Computed values

An O atom (bonded to 1 Ga and 2 Zn; 3.82 Å from the defect) at an O vacancy (charge +2; the missing O was bonded to 2 In, 1 Ga and 1 Zn; nearest metals Zn at 1.9 Å, Ga at 2.0 Å, In at 2.3 Å, In at 3.1 Å and In at 3.6 Å) in amorphous InGaZnO4 of low density (5.24 g/cm³) was studied in LAK on r2SCAN geometries (remark: such values missed their lab check; a learned potential made the glass; includes a lasting rearrangement of the glass), where its ¹⁷O QCC (C_Q) equals 3.81 MHz.